DFT results

According to HSE06, CaYIr2Ga (Imm2) (remark: doubtful: it includes the strain energy of another functional's geometry) has a formation energy of -0.79 eV/atom.
According to MS-PBEl, Mg4Rh5Zn (P4/mmm) (remark: doubtful: it includes the strain energy of another functional's geometry) has a formation energy of -0.41 eV/atom.
According to HSE06, Sr3Au2Al7 (#166) (remark: doubtful: it includes the strain energy of another functional's geometry) has a formation energy of -0.41 eV/atom.
According to r²SCAN+SOC, Mg2PdBi (#123) has a formation energy of -0.37 eV/atom.
According to LDA, WAlO4 (#47) (remark: doubtful: it includes the strain energy of another functional's geometry) has a formation energy of -2.66 eV/atom.
At the PET-OMAD-S (machine-learned potential) level, WRh2 (#62) shows a formation energy of -0.26 eV/atom.
According to r²SCAN, ScAgGe (#189) has a formation energy of -0.61 eV/atom.
According to LDA, HfRh6SiP3 (P-6) (remark: doubtful: it includes the strain energy of another functional's geometry) has a formation energy of -0.92 eV/atom.